Simulation summary

PBEsol on HSE06 geometries gives the (N$_{\mathrm{C}}$ + S$_{\mathrm{C}}$) complex in 4H-silicon carbide (4H polytype, charge 0, spin 1/2, on the hexagonal site of C and the quasi-cubic site of C, about Cs symmetry, nucleus: C with 4 Si at 1.89 to 1.90 Å, 3.56 Å from the atom with the most spin) (remark: probably depends on the cell's size) an isotropic HFCC for ¹³C of 35.4 MHz, a ¹³C anisotropic hyperfine parameter b (A∥ = a + 2b) of 0.08 MHz and a spin density integrated over the atom's Voronoi cell of 0.007 electrons.